DFT results

- wurtzite ZnO in P63mc, Ni on Zn's site, charge 0, spin 1, about Cs symmetry, nucleus: O with 4 Zn at 1.97 to 1.98 Å, 4.95 Å from the atom with the most spin: r2SCAN on HSE06 geometries ¹⁷O quadrupole coupling constant -0.11 MHz, Voronoi atomic spin population ρ 0.003 electrons
- rock-salt MgO, titanium–vacancy complex (Ti_Mg–V_Mg), charge -1, spin 1/2, about Cs symmetry, nucleus: O with 1 Ti at 2.00 Å and 4 Mg at 2.00 to 2.11 Å, 2.0 Å from the atom with the most spin: r2SCAN on HSE06 geometries ¹⁷O quadrupole coupling constant 1.19 MHz, Voronoi atomic spin population ρ 0.020 electrons
- bixbyite Y₂O₃, nitrogen–vacancy complex (N_O–V_Y), charge 0, spin 1, on the Y site with 6 O at a mean 2.28 Å, about C1 symmetry, nucleus: O with 3 Y at 2.13 to 2.24 Å, 3.56 Å from the atom with the most spin: r2SCAN on HSE06 geometries ¹⁷O quadrupole coupling constant -0.79 MHz, Voronoi atomic spin population ρ 0.008 electrons
- HfSiO4 in I41/amd, P on Si's site next to Ti on Hf's site, charge 0, spin 1/2, about C2v symmetry, nucleus: O with 1 Si at 1.63 Å, 1 Ti at 2.10 Å and 1 Hf at 2.25 Å, 2.1 Å from the atom with the most spin, mean of 2 alike: r2SCAN on HSE06 geometries ¹⁷O quadrupole coupling constant -3.07 MHz, Voronoi atomic spin population ρ -0.004 electrons
- monoclinic ZrO₂ in P2₁/c, aluminum–germanium complex (Al_Zr–Ge_Zr), charge 0, spin 1/2, about C1 symmetry, nucleus: O with 4 Zr at 2.13 to 2.29 Å, 2.83 Å from the atom with the most spin: r2SCAN on HSE06 geometries (remark: a lower, rearranged state exists) ¹⁷O quadrupole coupling constant 0.64 MHz, Voronoi atomic spin population ρ 0.015 electrons
- rutile GeO₂, ruthenium incorporated on the germanium sublattice (Ru_Ge), charge +1, spin 3/2, about D2h symmetry, nucleus: O with 2 Ge at 1.90 to 1.95 Å and 1 Ru at 1.91 Å, 1.91 Å from the atom with the most spin, mean of 4 alike: r2SCAN on HSE06 geometries ¹⁷O quadrupole coupling constant 6.16 MHz, Voronoi atomic spin population ρ 0.153 electrons
- monoclinic HfO₂, sulfur–silicon complex (S_O–Si_Hf), charge +1, spin 1/2, on the O site with 4 Hf at a mean 2.20 Å, about C1 symmetry, nucleus: O with 3 Hf at 2.12 to 2.19 Å and 1 S at 2.35 Å, 2.35 Å from the atom with the most spin: r2SCAN on HSE06 geometries (remark: this charge is never the stable one) ¹⁷O quadrupole coupling constant -4.94 MHz, Voronoi atomic spin population ρ 0.347 electrons
- HfZrO₄ in Pc, silicon–vacancy complex (Si_Hf–V_O), polar orthorhombic phase, Hf and Zr in alternate (001) planes, charge +1, spin 1/2, on the O site with 2 Hf and 2 Zr at a mean 2.19 Å, about C1 symmetry, nucleus: O with 2 Zr at 2.03 to 2.18 Å and 1 Hf at 2.09 Å, 3.5 Å from the atom with the most spin: r2SCAN on HSE06 geometries (remark: this charge is never the stable one) ¹⁷O quadrupole coupling constant 1.70 MHz, Voronoi atomic spin population ρ 0.030 electrons
- corundum (Al₂O₃), hafnium–nitrogen complex (Hf_Al–N_O), charge -1, spin 1/2, about C1 symmetry, nucleus: O with 3 Al at 1.79 to 1.99 Å and 1 Hf at 2.08 Å, 2.08 Å from the atom with the most spin: HSE06 (remark: the sign means little, as η is near 1) ¹⁷O quadrupole coupling constant -2.43 MHz, quadrupolar asymmetry parameter η_Q 0.90
- alpha-quartz SiO2 in P3221, Al on Si's site next to interstitial Li, charge +1, spin 1/2, about C1 symmetry, nucleus: O with 1 Si at 1.61 Å, 1 Al at 1.73 Å and 1 Li at 1.96 Å, 2.76 Å from the atom with the most spin: r2SCAN on HSE06 geometries (remark: HSE06, which gave the structure, may spread the hole too far) ¹⁷O quadrupole coupling constant -2.88 MHz, Voronoi atomic spin population ρ 0.097 electrons
- beta-Ga₂O₃, beryllium–iron complex (Be_Ga–Fe_Ga), charge -1, spin 5/2, on the Ga site with 4 O at a mean 1.84 Å and the Ga site with 6 O at a mean 2.00 Å, about C1 symmetry, nucleus: O with 2 Ga at 1.83 Å and 1 Fe at 1.97 Å, 1.97 Å from the atom with the most spin: r2SCAN on HSE06 geometries ¹⁷O quadrupole coupling constant 5.78 MHz, Voronoi atomic spin population ρ 0.116 electrons
- rutile TiO2 in P42/mnm, Pt on Ti's site, charge +1, spin 1/2, about C1 symmetry, nucleus: O with 3 Ti at 1.92 to 2.05 Å, 2.77 Å from the atom with the most spin: DD-PBE0 on HSE06 geometries (remark: the sign means little, as η is near 1) ¹⁷O quadrupole coupling constant 1.28 MHz
- cubic In₂O₃, gallium–oxygen complex (Ga_In–Oᵢ), charge +1, spin 1/2, on the In site with 6 O at a mean 2.19 Å, about C1 symmetry, nucleus: O with 3 In at 2.11 to 2.26 Å and 1 Ga at 2.21 Å, 2.61 Å from the atom with the most spin: r2SCAN on HSE06 geometries ¹⁷O quadrupole coupling constant -1.74 MHz, Voronoi atomic spin population ρ 0.032 electrons
- hexagonal La2O3 in P-3m1, Ge on La's site next to interstitial O, charge +2, spin 1/2, about C1 symmetry, nucleus: O with 4 La at 2.35 to 2.41 Å and 1 O at 2.57 Å, 2.57 Å from the atom with the most spin: r2SCAN on HSE06 geometries (remark: the sign means little, as η is near 1) ¹⁷O quadrupole coupling constant -0.64 MHz